First-principles data

one Al atom on free-standing monolayer 1H-MoS2 with a vacancy of one Mo and all its six S neighbours | r²SCAN+rVV10 (remark: not checked against measurements; the empty opening is metastable; the atom falls into the opening, which then holds it; leaving the opening costs more) | out-of-plane migration barrier through the layer from the landing site 0.00 eV
single Pd atom on suspended pristine single-layer 1H-MoS2, 6% biaxial tension applied | rev-vdW-DF2 on r²SCAN+rVV10 geometries (remark: not checked against measurements; assumes that the spin changes freely) | out-of-plane migration barrier through the layer from the landing site 2.37 eV
free-standing defect-free graphene with one Rh adatom, at 4% biaxial tensile strain | rev-vdW-DF2 on r²SCAN+rVV10 geometries (remark: not checked against measurements) | out-of-plane migration barrier through the layer from the landing site 6.64 eV
one Ga atom on free-standing pristine monolayer 1H-TaS2 | r²SCAN+rVV10 on rev-vdW-DF2 geometries (remark: not checked against measurements; noisy, as this method makes the sheet falsely magnetic) | out-of-plane migration barrier through the layer from the landing site 4.78 eV
one Cs atom on free-standing monolayer 1H-WS2 with one W vacancy | rev-vdW-DF2 on r²SCAN+rVV10 geometries (remark: not checked against measurements) | out-of-plane migration barrier through the layer from the landing site 5.90 eV
one Bi atom on free-standing monolayer h-BN with a 21.8° tilt boundary of pentagons and heptagons, with N-N bonds | r²SCAN+rVV10 (remark: not checked against measurements; assumes that the spin changes freely) | penetration barrier from above, relative to the landing site 5.32 eV | through-sheet diffusion barrier from below, starting at the landing site 5.46 eV
single Y atom on free-standing monolayer 1H-WS2 with a V_WS3 vacancy complex (one W and three neighbouring S, cut from the upper face) | HSE06+rVV10 on r²SCAN+rVV10 geometries (remark: not checked against measurements; leaving the opening costs more) | penetration barrier from above, relative to the landing site 0.66 eV | through-sheet diffusion barrier from below, starting at the landing site 0.22 eV | barrier to cross the sheet from its most stable binding site 0.75 eV
one W atom on a free-standing h-BN sheet, one layer thick, with a 21.8° grain boundary built from 5-7 dislocation cores with N-N bonds | RPBE on r²SCAN+rVV10 geometries (remark: not checked against measurements; a trap on the path costs more to leave; from below, a trap on the path costs more to leave; the highest hop lies on one face, not in the crossing; assumes that the spin changes freely) | penetration barrier from above, relative to the landing site 0.59 eV | through-sheet diffusion barrier from below, starting at the landing site 0.65 eV
single Al atom on free-standing ML 1T-ZrS2 with a top-bottom S vacancy pair at the shortest possible separation | rev-vdW-DF2 on r²SCAN+rVV10 geometries (remark: not checked against measurements; the empty opening is metastable) | out-of-plane migration barrier through the layer from the landing site 0.84 eV
one Sr atom on a free-standing graphene monolayer with a divacancy and 4 substitutional O at its rim | rev-vdW-DF2 on r²SCAN+rVV10 geometries (remark: not checked against measurements; the highest hop lies on one face, not in the crossing) | out-of-plane migration barrier through the layer from the landing site 1.49 eV
single Ru atom on freestanding 1H-MoSe2 monolayer with two adjacent Se column vacancies (four Se atoms missing) | RPBE on r²SCAN+rVV10 geometries (remark: not checked against measurements; a trap on the path costs more to leave; leaving the opening costs more) | out-of-plane migration barrier through the layer from the landing site 0.72 eV
one rhenium atom on an unsupported, defect-free monolayer of 1T-TiS2 | HSE06+rVV10 on r²SCAN+rVV10 geometries (remark: not checked against measurements; a trap on the path costs more to leave) | out-of-plane migration barrier through the layer from the landing site 0.61 eV